A 2D sheet of monoclinic NpSeO5 (P2_1/m) (1L) was studied in HSE06+D3(BJ) (remark: doubtful: the result may owe much to the strain of another method's geometry), where its theoretical band gap equals 3.39 eV.

orthorhombic TiVCSi (Pmm2) was studied in optB88-vdW, where its DOS within ~0.4 eV of EF equals 0.647 states/eV per atom.

Within DD-RSH-CAM, a neutral As vacancy (site 1 of 4) in monoclinic Al3As2Sb (Pm) (48 atoms per supercell) is found to have a highest spin moment of any atom of 0.090 Bohr magnetons.

Within PBEsol, monoclinic Sc2AlInN4 (Pm) is found to have a crystallographic density Dx of 4.440 g/cm3, an average nearest-neighbor distance of 1.999 angstrom, a cell parameter a of 5.269 angstrom, a b of 3.410 angstrom, a lattice constant c of 5.989 angstrom and a conventional-cell β of 90.14 deg.

Within PET-OMAD-S (machine-learned potential), a (100) slab of tetragonal tin monosulfide (I4/m) (thickness t = 16.6 Å) is found to have a surface energy of 0.11 J m⁻².

A Ti dopant on a Si site in thortveitite-type indium disilicate (site fraction 1/6) was studied in DD-PBE0, where its theoretical largest gap near EF equals 6.032 eV and its theoretical energy gap between occupied and unoccupied states equals 6.032 eV.

A neutral N vacancy (site 2 of 4) in trigonal Ga6N4PAs (P3m1) (36-atom supercell, referenced to the pure elements) was studied in PBEsol, where its defect formation energy equals 3.30 eV.

A neutral Ta vacancy (site 1 of 2) in orthorhombic Ta3NbW4 (Pmmm) (32 atoms per supercell) was studied in HSE06, where its DOS within ~0.4 eV of EF equals 0.657 states/eV per atom.